Computed values

Compound; Symmetry; Functional; Remark; Excess enthalpy over a mechanical mixture of Cm Ga4TeSeS2 and Cm In4TeSeS2 [meV/atom]
In2Ga2TeSeS2; Cm; revPBE0+SOC; doubtful: it includes the strain energy of another functional's geometry; 10.54